Calculations on C49 ZrSi2 (-1% equibiaxial strain in (001)) with DFT-PBEsol yield a lowest ω_opt(Γ) (< 0 if imaginary) of 162.8 cm^-1. With DFT-PBEsol, we obtain for MnPt5 (space group Cmmm) a lowest ω_opt(Γ) (< 0 if imaginary) of 98.37 cm^-1. Calculations on SrLiSb (space group P-6m2) with optB88-vdW yield a lowest ω_opt(Γ) (< 0 if imaginary) of 86.44 cm^-1. Calculations on MgMo2Rh3 (space group P4/mmm, tetragonal) with DFT-PBEsol yield a lowest ω_opt(Γ) (< 0 if imaginary) of 92.47 cm^-1. With DFT (r2SCAN), we obtain for GaAl2N3 (space group I4/mmm, tetragonal) (at 5 GPa) a lowest ω_opt(Γ) (< 0 if imaginary) of 207.1 cm^-1, an average lattice thermal conductivity at 300 K of 34.49 W/m-K, a basal-plane (⊥ c) lattice thermal conductivity at T = 300 K of 38.99 W/m-K and an orientation-averaged phonon thermal conductivity at 300 K for isotopically pure material of 34.81 W/m-K. With hybrid DFT (HSE06), we obtain for TaAlCu4 (space group F-43m, cubic) a lowest ω_opt(Γ) (< 0 if imaginary) of 62.31 cm^-1. Calculations on NiAuTe (space group F-43m) (on the lattice of NiCuTe) with DFT (r2SCAN) yield a lowest ω_opt(Γ) (< 0 if imaginary) of 138.3 cm^-1. With rVV10, we obtain for SnHgSe2 (space group P6_3mc, hexagonal) a lowest ω_opt(Γ) (< 0 if imaginary) of 11.30 cm^-1.